crystal & symmetry & case & theory & remark & result & experiment \\
\hline
CuAu-ordered GaAs$_{0.5}$Sb$_{0.5}$ & - & substitutional Se impurity at the Sb site, 1 in 8 & r²SCAN & doubtful & substitution energy -0.07 eV & - \\
ZnO & - & (10$\bar{1}$0)-oriented surface, 11.2 Å film & GGA-PBEsol & - & calculated band gap 0.86 eV & bulk ZnO (P63mc): band gap 3.37 eV (300 K) \\
VN & P6$_{3}$/mmc, No. 194 & - & GGA-PBEsol & - & density of states within about 0.2 eV of the Fermi level 0.499 states/eV per atom; mean Fermi velocity 2.695 10⁵ m/s & - \\
β-Si3N4 & P63/m & C substituting for N (site 2 of 2), 12.5% C & GGA-PBE & - & net spin moment of the cell 1 μB; largest spin moment on one atom 0.373 μB & - \\
ordered AlP$_{0.2}$As$_{0.8}$ & Imm2, No. 44 & - & GGA-PBE & - & shear modulus (Hill average) 41.24 GPa; Young's modulus (Hill average) 103.5 GPa; Poisson's ratio (Hill average) 0.255; Vickers hardness (empirical estimate) 6.227 GPa; longitudinal speed of sound in a polycrystal 6.099 km/s & - \\
Ga$_{2}$CS & R3m, No. 160 & - & GGA-PBE & - & elastic constant C13 31.81 GPa; elastic constant C33 118.5 GPa; elastic constant C44 33.50 GPa & - \\
In$_{3}$P$_{2}$Sb & P2, No. 3 & neutral In self-interstitial, 24-atom cell, from the pure elements & r²SCAN & - & formation energy 2.69 eV & - \\
MgBe$_{4}$Au$_{3}$ & R3, No. 146 & neutral Au vacancy, 32-atom cell & GGA-PBE & - & mean outward shift of the defect site's first shell of neighbours -0.047 Å & - \\
MgTe & F-43m & - & PBE+D3 & - & electron effective mass 0.17 electron masses & - \\
wurtzite CdS & P6$_{3}$mc, No. 186 & - & rev-vdW-DF2 & - & calculated band gap 0.96 eV & band gap 2.45 eV (298 K) \\
CdAl & R$\bar{3}$m, No. 166 & - & GGA-PBEsol & - & density of states within about 0.2 eV of the Fermi level 0.354 states/eV per atom & - \\
BiSb5Se3Te6 & P1 & neutral Te-on-Sb antisite (site 2 of 5), 30-atom cell & PBE+D3(BJ) & - & calculated gap between filled and empty levels 0.000 eV & - \\
AlVC$_{2}$ & R3m, No. 160 & neutral vanadium vacancy, 28-atom cell, from the pure elements & GGA-PBEsol & - & formation energy 8.16 eV & - \\
Ta$_{3}$SbO$_{10}$ & Pm, No. 6 & substitutional N impurity at the O site (site 1 of 10), 5% N & GGA-PBE & doubtful & largest spin moment on one atom 0.613 μB & - \\
Ta2VC3 & P-3m1 & (10-10) surface, 8.1 Å film & GGA-PBE & - & work function 4.17 eV & - \\
tetragonal WSi$_{2}$ & - & substitutional Ta impurity at the W site, under -0.5% of biaxial strain in the (001) plane, 1 in 9 & GGA-PBEsol & - & density of states within about 0.4 eV of the Fermi level 0.173 states/eV per atom & - \\
Be5Fe2Al4 & C2/m & Zn substituting for Be (site 3 of 3), 1 in 15 & rSCAN & - & density of states within about 0.4 eV of the Fermi level 0.352 states/eV per atom & - \\
lautite (CuAsS) & Pnma & (100) surface, 5.7 Å film & GGA-PBE & - & ionization energy 4.47 eV & - \\
ordered Hf$_{0.5}$Ti$_{0.5}$Si & P2$_{1}$/m, No. 11 & (010)-oriented surface, 9.2 Å film & LDA & - & calculated band gap 0.00 eV & - \\
AlBN$_{2}$ & P3m1, No. 156 & - & PBE0@PBE & - & calculated widest gap near the Fermi level 6.160 eV; calculated gap between filled and empty levels 6.160 eV & - \\
θ-Al$_{2}$O$_{3}$ & - & (100)-oriented surface, 17.4 Å film & HSE06@PBE & - & calculated band gap 6.04 eV & bulk Al2O3 (θ, C2/m): band gap 7.4 eV \\
ordered CdSe$_{0.2}$Te$_{0.8}$ & Cm, No. 8 & substitutional Sb impurity at the Te site (site 3 of 4), 1 in 12 & optB88-vdW & doubtful: it includes the strain energy of another functional's geometry & substitution energy 1.70 eV & - \\
In$_{5}$NP$_{2}$As$_{2}$ & Cm, No. 8 & neutral In antisite on the As site (site 2 of 2), 30-atom cell & SCAN & doubtful & net spin moment of the cell 0.444 μB; largest spin moment on one atom 0.058 μB & - \\
LiCoF$_{4}$ & P2$_{1}$/c, No. 14 & (010)-oriented surface, 9.6 Å film & r2SCAN+rVV10 & not the ground state & electron affinity 7.50 eV & - \\